Calculated properties

titanium dioxide in No. 154, biaxially strained by +1.2% in the (11-20) plane by GGA-PBEsol -> lattice parameter a 5.742 Å, c lattice constant 6.349 Å, volumetric mass density 2.226 g/cc, average nearest-neighbor distance 1.811 Å, shortest bond length from Ti to its first coordination sphere 1.808 Å, maximum distance from Ti to its first-shell neighbors 1.814 Å; vs experiment: unstrained TiO2 (phase not stated): density = 4.25 g/cm³ (theoretical density)
Li2VNbO6 (lithium vanadium niobium oxide) in No. 146 by revPBE -> harmonic mean of the directional hole effective masses 2.133 m₀
Ca3Ba2As2O2 in No. 139 by PET-OMat-S (machine-learned potential) -> cell volume per atom 25.4 Å^3/atom
monoclinic zirconia, ε_[010] = +0.75%, uniaxial by GGA-PBEsol -> maximum distance from Zr to its first-shell neighbors 2.255 Å, mean strain normal to the load axis -0.355 %
ZrSi2N4 in Cc by SevenNet-l3i5 (machine-learned potential) -> cell volume per atom 11.1 Å^3/atom
WO3 in P4/nmm, -1.5% biaxial strain in the (001) plane by GGA-PBEsol -> min. optical phonon freq. at Γ (imag. as negative) -111.7 cm⁻¹
ordered In0.5Sc0.5N in No. 156 by GGA-PBEsol -> εs 13.0
NbCuCo2 in P4/mmm by SevenNet-0 (machine-learned potential) (remark: doubtful: it relaxed to a cell whose proportions differ from the given one's by over 8%) -> cell volume per atom 12.5 Å^3/atom